Calculated properties

Crystal; Symmetry; Case; Theory; Remark; Result
stannite Ag2CdGeSe4; I-42m; (100) surface, 5.9 Å film; HISS+SOC; -; valence band maximum below the vacuum level 6.43 eV
F6 Li2 Pb1; R3; magnesium substituting for lithium (site 1 of 2), 1/8 substitution; HSE; doubtful: the run may have ended in a false, metastable or unconverged electronic or spin state; calculated maximum gap around the Fermi energy 4.698 eV
Cr1 Ga1 Mg14; P-6m2; -; PBEsol+DMFT; -; "largest long-lived d-shell local moment in the paramagnetic state 4.085 μB; largest instantaneous d-electron local moment 4.179 μB"
Co4 Mo1 Nb1; R-3m; -; HSE; -; "near-Fermi-level density of states (DOS, window half-width ≈ 0.4 eV) 0.520 states/eV per atom; spin polarisation in the vicinity of the Fermi level 19.33 %; largest local spin magnetic moment μ_spin 2.019 μB"
K2 Sc1 Te4 Y1; P2/m; iodine substituting for tellurium (next to 3 K, 1 Sc and 2 Y), 1/16 substitution; HSE; -; "calculated maximum gap around the Fermi energy 1.814 eV; calculated energy separation between the highest filled and lowest empty states 0.000 eV"
Cs1 F6 Rb1 Te1; P3; neutral fluorine vacancy defect (4-fold site), 27-atom cell, chemical potentials of the pure elements; r²SCAN; -; energy of formation 4.22 eV
Au7AgIn6Sn2; Pmm2; Bi substituting for Sn (next to 2 Ag and 5 Au), 1 in 4; HSE; -; near-Fermi-level density of states (DOS, window half-width ≈ 0.4 eV) 0.261 states/eV per atom
Y4CNSe2; P2/m; neutral N vacancy, 32-atom cell, from the pure elements; r²SCAN+D3(BJ); doubtful: it includes the strain energy of another functional's geometry; energy of formation 4.29 eV